Simulation summary

crystal & case & method & enthalpy relative to the I$\bar{4}$3d phase [meV per atom] \\
\hline
β-trisilicon tetranitride & P = 4 GPa, initial space group P63/m & GGA-PBEsol & -62.82 \\